Simulation summary

the reaction Ir(EtCp)(cod)* + O* → Ir(EtCp)* + cyclo[CH(O)CH2CH2CHCHCH2CH2CH]* on Ir(211), cod: 1,5-cyclooctadiene / r²SCAN+rVV10//rev-vdW-DF2 (remark: this method puts whole depositions too far uphill; an adsorbate's ring lies on the surface, and has nearly left its metal) / reaction energy with each species adsorbed separately -0.64 eV